{"compound": "PtNi₅Al₆", "space_group": "Pmmm", "system": "v_Al× (next to 6 Al and 8 Ni), 24-atom cell, from the pure elements", "method": "HSE06", "remark": "doubtful: it includes the strain energy of another functional's geometry", "E_f [eV]": 2.98}
{"compound": "(001) KLiCu₂Br₄ surface", "space_group": "I222", "system": "8.3 Å film", "method": "GW (G₀W₀@r²SCAN)", "computed Eg^dir [eV]": 5.045}
{"compound": "(100) LaBS₃ surface", "space_group": "P2₁/m", "system": "10.0 Å film", "method": "HISS", "ionization potential [eV]": 6.71}
{"compound": "TiPtCuAl", "space_group": "F4̄3m", "system": "Ti_Pt×, 32-atom cell, from the pure elements", "method": "PBEsol", "E_f [eV]": 2.95}
{"compound": "BaMg₂Zn₂Ge₂", "space_group": "R3̄m", "system": "Si_Ge, 1 in 8", "method": "PBEsol", "remark": "doubtful", "DOS within ~0.4 eV of EF [states/eV per atom]": 0.266}
{"compound": "PuH3", "space_group": "P-3m1", "system": "Y substituting for Pu, 1 in 12", "method": "HSE06", "DOS within ~0.4 eV of EF [states/eV per atom]": 0.014, "total magnetization of the cell [Bohr magnetons]": 5, "maximum spin magnetic moment on a single atom [Bohr magnetons]": 4.101}
{"compound": "(010) Cd₂HgO₃ surface", "space_group": "Imm2", "system": "16.2 Å film", "method": "HLE17", "electron affinity [eV]": 6.34}
{"compound": "La₂RuPt₃As₄", "space_group": "P4̄m2", "method": "PBEsol", "DOS within ~0.4 eV of EF [states/eV per atom]": 0.511}